Computed values

When Cd_Na in orthorhombic NaIO₂F₂ in Cmcm (1 of 4 replaced) is calculated with r2SCAN, the lattice constant a is 7.209 Å, the lattice constant b is 7.158 Å, the lattice constant c is 7.201 Å, the mean distance from the doped site to its 6 nearest neighbours is 2.252 Å and the change in volume per atom is 1.128 %. We ran PET-OMat-S (machine-learned potential) on Zn substituting for Ga in InGaAl2N4 in P-42m (under +1% of biaxial strain in the (001) plane, 1 in 4) and found that its substitution energy is 1.71 eV. When neutral Hf_V in cubic V₂HfSi in Fm3̄m (pure-element reservoirs, 32-atom supercell) is calculated with PBEsol (remark: doubtful), the formation energy is 0.89 eV. When Ni_Cu in orthorhombic silver copper sulfide in Cmcm (1 of 8 replaced) is calculated with LDA (remark: doubtful), the net spin moment of the cell is 0.000 μB and the largest spin moment on one atom is 0.000 μB.